Computed values

clean strained Si(001)-(2×1), ε∥ = +3.0%, reaction 2 Sb (top layer) → Sb2(g) + a dimer vacancy (desorption of a group V dimer) at the two atoms of one dimer (bare Sb and bare Sb), surface cell area 2.51 nm² / r2SCAN+rVV10 (remark: not checked against measurements; no saddle was found) / activation barrier 5.93 eV
reaction cymene* + O* → cyclo[C(C(CH3)2)CHCHC(CH3)CHCH]* + OH* on Ru(0001), cymene: p-cymene / r2SCAN+rVV10//rev-vdW-DF2 (remark: the same calculation in rev-vdW-DF2 missed its lab check) / activation energy relative to the separately adsorbed reactants 1.58 eV
gas-phase dissociative electron attachment e⁻ + C6F14 → n-C3F7⁻ + n-C3F7, parent molecule: perfluorohexane / ωB97M-V//ωB97X-D3(BJ) (remark: not checked against measurements) / thermochemical onset at 0 K 1.61 eV
polar orthorhombic ZrO2, Ni_{Zr} / r2SCAN with HSE06 band edges (remark: this method missed its lab check on levels) / ZPL energy for electron capture by the -1 charge state 3.64 eV / lattice reorganization energy λ (e⁻ capture, initial q = -1) 1.04 eV / ⟨ħω⟩ (e⁻ capture, initial q = -1) 66 meV / lower bound on the Huang–Rhys factor S for electron capture in charge state -1 15.9 / classical activation energy for non-radiative electron capture by a centre of charge -1 1.62 eV / FWHM at 300 K of the luminescence from electron capture by a centre of charge -1 0.67 eV
InGaZnO4 quenched into the amorphous state at 3 K ps⁻¹, In atom (bonded to 6 O; 3.59 Å from the defect) at an O vacancy (charge +2; the missing O was bonded to 1 In, 1 Ga and 1 Zn; nearest metals Zn at 2.2 Å, Ga at 2.5 Å, In at 2.7 Å, Ga at 3.2 Å and In at 3.4 Å) / r2SCAN (remark: such values missed their lab check, which had only other elements; a learned potential made the glass) / ¹¹⁵In quadrupolar coupling constant C_Q 164 MHz / asymmetry parameter of the nuclear quadrupole interaction 0.76
one-OH-one-H-per-dimer Si(100)-(2×1) with all OH on the same side of the row, after 0.8 nm⁻² of the OH is displaced by F, reaction OH(surface) + 1/2 F2(g) → F(surface) + 1/2 O2(g) + 1/2 H2(g), surface unit cell of 1.18 nm² / RPBE//r2SCAN+rVV10 (remark: r2SCAN+rVV10 missed its lab check on metals) / average ΔE of reaction over the coverage range from zero to the present coverage -0.72 eV
rutile TiO2 with 1 Ti replaced by Sn in a supercell of 8 formula units, coherent (110) epilayer on SnO2 substrate, SG Cm, ideal rutile crystal axes (a ≤ b) / LDA (remark: the same calculation in PBEsol on the r2SCAN+rVV10 structure missed its lab check) / electronic dielectric constant along a 6.44 / clamped-ion permittivity along the b axis 6.44 / clamped-ion dielectric constant in the c direction 7.10
a-In–Ga–Zn–O with cation ratio In:Ga:Zn = 4:1:1, Zn atom (bonded to 4 O; 3.80 Å from the defect) at an O vacancy holding one H (charge -1; as H on metal; the missing O was bonded to 3 In and 1 Ga; nearest metals In at 2.2 Å, In at 2.2 Å, Ga at 2.6 Å, In at 2.9 Å and In at 3.0 Å) / r2SCAN (remark: not checked against measurements; a learned potential made the glass; metals trap two of the electrons, and in HSE06 such forms are almost never as stable as charge +1; includes a lasting rearrangement of the glass; without the cell's charged background, about 0.2 eV higher per unit of positive charge; with the core hole its sign may differ) / initial-state zinc 1s core-electron binding energy minus its mean value in the film without defects 0.33 eV / Zn 1s BE shift (initial state only, same atom, defective minus pristine) 0.07 eV
monoclinic HfO2(001) slab confined between the (001) faces of two TaC electrodes, C atom (bonded to 6 Ta at 2.21 to 2.27 Å; 4.4 Å into the electrode from the electrode's outer plane) in a stack / LAK ΔSCF on r2SCAN geometries (remark: atoms' shifts narrowly missed their lab check; one small model of the interface) / C 1s core-level binding energy referenced to EF and calibrated against one experimental peak 283.02 eV / shift in C 1s binding energy from its average over the electrode's interior carbon atoms -0.01 eV
gaseous Mo(CH2CHCH2)Cp(CO) / PW6B95-D3(BJ)//ωB97X-D3(BJ) / triplet energy relative to the singlet state 19.9 kJ/mol
wurtzite InN, Al_{In}, charge-neutral / r2SCAN / minimum principal value of the onsite force-constant tensor Φii of the aluminum atom 16.6 eV/Å² / Al self-force constant in the principal direction of intermediate stiffness 16.6 eV/Å² / largest eigenvalue of the on-site force-constant matrix of Al 16.7 eV/Å²
an isolated pair of neutral N and Mn atoms, lowest electronic state found, head-on collision, by centre-of-mass energy / scalar-relativistic LDA (remark: not checked against measurements) / turning-point distance for a collision energy of 1 eV 1.162 Å / turning-point distance for a collision energy of 3 eV 1.123 Å / turning-point distance for a collision energy of 10 eV 1.027 Å / turning-point distance for a collision energy of 30 eV 0.885 Å / turning-point distance for a collision energy of 100 eV 0.702 Å / turning-point distance for a collision energy of 300 eV 0.536 Å
monoclinic HfO2, Sn_{Hf}, overall spin moment 1 μB when the defect charge is -1, 0 μB when it is -2 / r2SCAN (remark: one charge is never the lowest (negative U); the host also self-traps holes; such values missed their lab check) / 0 K emission peak width (FWHM) for capture of a VBM hole by the -2 charge state 0.56 eV
bare Mo(110), ordered monolayer of the amine C10H6F17N (R-NH2 → RNH2*, R = 1H,1H,2H,2H-perfluorodecyl), 2.86 molecules per nm², 1 per cell / rev-vdW-DF2 / N_gauche in the tails 0 per cell / ⟨N_bonds⟩ (molecule–surface) 1 per molecule / N(molecule)–Mo(surface) bond length 2.32 Å
substitutional N at the O site in a-InGaZnO with In:Ga:Zn = 3:1:1, in place of an O atom that had two Ga neighbors at 1.85 and 1.95 Å and one In neighbor at 2.16 Å / DD-PBE0 (remark: a learned potential made the glass; not checked against measurements, and a related check on crystals missed; a single hole may be bound too weakly; one site in one model) / effective Hubbard correlation energy U of the defect 0.23 eV
a Si dangling bond (backed by three N) with Sb in place of the Si near the interface of SiO2 on Si3N4, 6.8 Å into the amorphous Si3N4 from interface 1 / TASK (remark: one site in one model; a metastable level in HSE06; the defect moves or rebonds away from this site; the same calculation in HSE06 missed its lab check) / (-1/-2) charge transition level above the VBM of amorphous Si3N4 2.22 eV
a parallel bilayer of SnSe2 on HfSe2 sliding from AbC AbC to AbC BcA stacking, sites lettered from the bottom, anions in capitals, strained to a common lattice / rev-vdW-DF2 (remark: not checked against measurements) / unit-cell parameter 3.783 Å / shift in the vacuum electrostatic potential step, Δ(V_above − V_below) -40.9 mV / switchable out-of-plane polarization P_2D (half the absolute change in dipole per area) 0.181 pC/m
bare W(110) surface versus an amorphous Si3N4 surface with 4.3 NH2 per nm² and 4.3 NH per nm², initial uptake of tetrakis(tert-butoxo)hafnium after the inhibitor bis(dimethylamino)dimethylsilane (100 Pa; a full layer wherever it stays), precursor pressure of 10 Pa / transition-state theory on rev-vdW-DF2//r2SCAN+rVV10 (no better than guessing on published processes) (remark: this method missed its lab check on sticking probabilities; first steps on ideal surfaces, not a film's selectivity; one patch of a glass that a learned potential made; the slab has a lower form; this approach missed its lab check on selectivity; uptake on W(110) may be too high) / orders of magnitude by which uptake on W(110) is faster than on Si3N4 at 150 °C -17.0 / orders of magnitude by which uptake on W(110) is faster than on Si3N4 at 250 °C -13.8 / orders of magnitude by which uptake on W(110) is faster than on Si3N4 at 350 °C -11.6
outward diffusion of H at the Al-terminated γ-TiAl(110) surface, indices of the four-atom cell, 1.5 H atoms/nm², from its most stable site 2.15 to 4.3 Å deep to that up to 2.15 Å deep / BEEF-vdW on rescaled rev-vdW-DF2 geometries (remark: not checked against measurements) / overall energy barrier without zero-point correction 0.17 eV
SrCu2Ge2 in I4/mmm, r2SCAN structure / r2SCAN / average carrier speed at the Fermi level 9.02 ×10⁵ m/s
4H-SiC in P63mc, interstitial H, in its lowest form at each charge / HSE06 (remark: not checked against measurements) / lowest principal elastic dipole moment at charge +1 and EF = Ev (positive sign: defect expands the lattice) -0.4 eV / intermediate principal value of the elastic dipole tensor (positive = expansive) for charge state +1, Fermi level at the VBM 1.8 eV / elastic dipole tensor, max. principal value (q = +1, EF at VBM, > 0 for expansion) 6.9 eV
Hf0.5Zr0.5O2:La (6.25 cat%) in the monoclinic P21/c phase with compensating V_O on 1.56% of sites, 0% biaxial strain relative to the polar phase's (111) plane, lowest-energy orientation for this phase, one Hf15Zr15La2O63 SQS cell / LDA (remark: not checked against measurements) / mean static k value at fixed strain 20.4 / out-of-plane static dielectric constant (constant strain, long axis ~55° and twofold axis ~55° from the film normal, normal inside the obtuse angle) 21.8 / one third of the trace of the optical dielectric tensor 5.34 / smallest principal static relative permittivity, strain-clamped 18.8 / intermediate principal component of the static permittivity tensor (clamped) 20.2 / maximum principal value of the clamped static dielectric tensor (constant strain) 22.3
aqueous half-reaction [Fe(C6H5N3)(H2O)5]³⁺ + e⁻ ⇌ [Fe(C6H5N3)(H2O)5]²⁺, ligand, in any protonation state: benzotriazole / r2SCAN-D4/SMD//B3LYP-D4 with 12 explicit outer waters (remark: the method's mean absolute error on like measurements is 0.30 V) / standard reduction potential vs. SHE 0.41 V
single F atom on pristine α-Al2O3(0001) / HSE06+D3(BJ)//r2SCAN+rVV10 (remark: not checked against measurements) / adatom binding energy relative to the free atom (negative = bound) -2.580 eV
atomic H adsorbed on the clean NiAl(110) surface, at an adsorbate coverage of 1.08 per square nanometre / RPBE (remark: the same calculation in r2SCAN+rVV10 missed its lab check) / adsorption energy E_ads (negative = exothermic) -2.48 eV / adsorption energy per half H2 molecule consumed, free H2 as reference -0.19 eV
a free-standing (001) film of 5 cation layers cut from brookite (Pbca) TiO2, indexed on a 9.2 × 5.4 × 5.1 Å cell, bare / PBEsol on r2SCAN+rVV10 geometries (remark: not checked against measurements) / surface energy per unit area (mean of both faces) 1.03 J/m^2 / magnitude of the vacuum-level step across the film 0.00 eV
reaction MgF2(g) + e⁻ → MgF(g) + F⁻(g) / ωB97M-V//ωB97X-D3(BJ) (remark: not checked against measurements) / thermochemical onset at 0 K 2.66 eV
aqueous cleavage of the Si-O bond of Si(OSiH3)2(SiH3)-OSiH3 (a cluster model of silicon's native oxide) by acid hydrolysis with H3O⁺, 3 additional explicit H₂O, etchant at 1 mol L⁻¹, associative reaction path / r2SCAN-D4/SMD//B3LYP-D4 (remark: this method missed its lab check; probably too high, as the hydronium must stay beside the bond) / Gibbs free energy of association of the separated reactants into the reactant complex at 25 °C 41.8 kJ/mol / relative Gibbs energy of the intermediate adduct (25 °C, separated reactants taken as zero) 96.5 kJ/mol / relative Gibbs energy of TS2 (Si-O cleavage and H transfer, 25 °C, separated reactants = 0) 96.9 kJ/mol / ΔG of the product complex vs. separated reactants (25 °C) 52.2 kJ/mol
a-SiO2 slab with 4.1 surface OH per nm², full inhibitor layer of octylphosphonic acid (bound by OctPO3H2 + OH* → PC8H18O3* + H2O), 1.45 nm² slab cell, inhibitor loading 4.1 molecules/nm² / ωB97M-V//r2SCAN+rVV10 (remark: r2SCAN+rVV10 missed its lab check on layers' densities and losses; one patch of a glass that a learned potential made; the slab has a lower form) / mean per-molecule reaction energy (ΔE) -0.98 eV / reaction energy for refilling the vacancy left by the most weakly bound molecule -1.10 eV
amorphous Al2O3 on amorphous InGaZnO4, In atom (bonded to 4 O at 2.08 to 2.16 Å and 1 F at 2.30 Å; bonded to the added F; 0.6 Å into the amorphous Al2O3 from the interface) at an O vacancy with added F (charge +1; 2.3 Å into the amorphous Al2O3 from the interface) in a stack / HSE06 (remark: one small model of the interface) / IAO partial charge on In in the ground state 1.33 e
Al(CH3CH(CH2)CH3)I2 adsorbed on Al-terminated θ-CuAl2(001) / r2SCAN+rVV10//rev-vdW-DF2 (remark: the same calculation in rev-vdW-DF2 missed its lab check on binding energies) / harmonic Gibbs free energy of adsorption at 10 Pa and 200 °C -0.64 eV / harmonic Gibbs free energy of adsorption at 10 Pa and 300 °C -0.35 eV / harmonic Gibbs free energy of adsorption at 10 Pa and 400 °C -0.07 eV
near-interfacial V_O defect containing 2 added F atoms, a-HfO2 on a-In3GaZn2O8, 0.5 Å from interface 1 on the amorphous In3GaZn2O8 side / r2SCAN (remark: one site in one model; a lower structure may be missing; not checked against measurements) / dissociation energy into 2 separate interstitial F atoms 5.4 Å into amorphous In3GaZn2O8 (positive if bound), Fermi level at the valence band maximum of amorphous In3GaZn2O8 3.13 eV / E_bind (>0 if bound) with respect to 2 separate F_i at 5.4 Å inside a-In3GaZn2O8, EF at the a-In3GaZn2O8 mid-gap 4.74 eV